rhombohedral C1 Hf1 Ti1(11-20) surface in R3m, no. 160, 4.8 Å thick film by PBEsol => vacuum work function 3.36 eV
Si1 Ti1, (010)-cut slab, ~10 Å thick, outermost Ti replaced by Hf by LDA => vacuum work function 3.72 eV
Fe2GeSi in P21, (100) surface, 4.6 Å film by PBE => vacuum work function 4.47 eV
orthorhombic Mo1 Nb1 W1(010) surface in Fmm2, no. 42, 9.0 Å thick film by r2SCAN => vacuum work function 4.58 eV
monoclinic Ge2 Pd1 Pt1(010) surface in P21/m, no. 11, 5.5 Å thick film by PBE => vacuum work function 4.52 eV
orthorhombic Al2 Cu1(110) surface in Immm, no. 71, 4.5 Å thick film by LDA => vacuum work function 4.47 eV
hexagonal Hf1 N2 Ta1(11-20) surface in P-6m2, no. 187, 9.0 Å thick film by PBE => vacuum work function 4.05 eV
rhombohedral Bi2 Ge1 Te4 in R3m, no. 160, freestanding sheet, 2L by rev-vdW-DF2 (remark: doubtful) => vacuum work function 4.46 eV
Al2 Cu1 Mg1, (001)-cut slab, ~7 Å thick, outermost Al replaced by Si by PBEsol => vacuum work function 3.58 eV
monoclinic Co1 Ni2 Pd1(010) surface in C2/m, no. 12, 6.5 Å thick film by PBE => vacuum work function 4.47 eV
Mo, (111)-cut slab, ~8 Å thick, outermost Mo replaced by W by PBEsol => vacuum work function 4.28 eV
rhombohedral Co1 Ni1 Si4(11-20) surface in R-3m, no. 166, 7.6 Å thick film by PBEsol => vacuum work function 5.02 eV